## TiN (Fm-3m), A step (close-packed, with a square microfacet) on the Ti-ended (111) surface, unreconstructed, one layer high, from the vicinal (113) surface with terraces 4.3 Å wide, lowest-energy edge termination in PBEsol at midway chemical potentials, whose least coordinated atom is N with 3 neighbours, with 1.3 more N atoms per period than the crystal and its terraces would have, for the N atom with 3 neighbours within 2.53 Å
GGA-PBEsol results
outward displacement from the bulk position normal to the vicinal surface: -0.19 Å
average bond length change relative to bulk: -8.8 %

## amorphous Ga2O3, O atom (bonded to 3 Ga at 1.84 to 1.87 Å), pristine, quenched model 6
LAK on r2SCAN geometries results
remark: such values missed their lab check; a learned potential made the glass
¹⁷O QCC (C_Q): 4.75 MHz

## hexagonal La2O3 (P-3m1), F on O's site next to Hf on La's site, charge -1, spin 1/2, on the O site with 6 La at a mean 2.73 Å, about C1 symmetry, nucleus: La with 7 O at 2.30 to 2.90 Å, 3.7 Å from the atom with the most spin
DD-PBE0 on HSE06 geometries results
remark: the cell is far too small for this state; the isotropic part lacks core polarization
¹³⁹La Fermi contact hyperfine coupling: 15.6 MHz
b(¹³⁹La) (A∥ = a_iso + 2b): 6.91 MHz

## α-cristobalite SiO2(101) with 4.9 single silanols per nm², reaction O-ZrI3* + H2O → O-ZrI2(OH)* + HI (co-reactant's ligand exchange; following O-H* + ZrI4 → O-ZrI3* + HI; the grafted Zr is bonded to one O and one OH of the surface), 1.63 nm² cell
HSE06-D3(BJ)//r2SCAN+rVV10 with a ωB97M-V cluster correction results
remark: not checked against measurements
energy of reaction ΔEr (reactants and products both separated): 0.17 eV
energy change on going from infinitely separated reactants to surface-bound products, before any desorb: -0.33 eV
gaseous product desorption energy: 0.50 eV

## α-Al2O3, Hg on the Al site, N↑ − N↓ equivalent to 1 μB at q = -2 and 0 μB at q = -3
HISS results
remark: this method missed its lab check
charge-state transition level (2−/3−) referenced to the VBM: 8.22 eV
charge-state transition level (2−/3−) under the CBM: 1.22 eV

## pristine (0001) facet of β-phase Si3N4, Si atom (in C8H21N2Si; bonded to H and 2 N, and to N of the surface) of reacted SiH2(NEt2)2 (split into C8H21N2Si (on N and Si) and H (on Si)), 0.67 nm⁻² coverage
r2SCAN ΔSCF on r2SCAN+rVV10 geometries results
remark: its lab check passed, but had no case like this; the surface is metastable, as it has a lower form; other products may be lower
binding energy Eb of the silicon 2p3/2 level with respect to the vacuum level of the surface without adsorbates (calibrated to one measured line): 107.53 eV
Si 2p3/2 relative binding energy (substrate line set to zero): 0.72 eV
initial-state contribution to the Si 2p3/2 core-level shift relative to the substrate peak: 0.60 eV
Si 2p3/2 XPS shift due to final-state effects, measured from the substrate's own peak: 0.12 eV

## bare Ge(100), with buckled dimers (p(2×2)), F atom (in F2S; bonded to S; one of 2 alike) of reacted SF4 (split into F2S (on Ge) and 2 × F (on Ge)), coverage 0.78 per nm²
r2SCAN ΔSCF on r2SCAN+rVV10 geometries results
remark: not checked against measurements; other products may be lower; less sure, as electrons probably drifted into a level that the hole pulls down
core-level F 1s binding-energy shift relative to F bonded to S in gaseous SF4, a mean over 4 such atoms: -3.09 eV
core-hole screening (final-state) term of the F 1s shift relative to F bonded to S in gaseous SF4, a 4-atom average: -3.48 eV

## slab of Si(100)-(2×1) with each dimer atom capped by one H and HCl subsequently added at an areal density of 2.5 nm⁻², recoil ejection of SiHCl from the surface, 1.18 nm² cell, 0 K, one simulation of a 7.115 eV kick along the outward normal to the whole SiHCl unit, which is anchored by 2 Si-Si bonds and whose Si sits 3.12 Å below the top atom
r2SCAN molecular dynamics results
ΔPE at 12.81 fs: 0.97 eV
ΔPE at 25.02 fs: 2.24 eV
ΔPE at 40.3 fs: 3.51 eV
ΔPE at 60.1 fs: 4.80 eV
ΔPE at 97.5 fs: 5.68 eV
ΔPE at 143.7 fs: 5.06 eV